With PBE, we obtain for Hf₃ZrC₃As [Pmmm] a calculated band gap of 0.00 eV.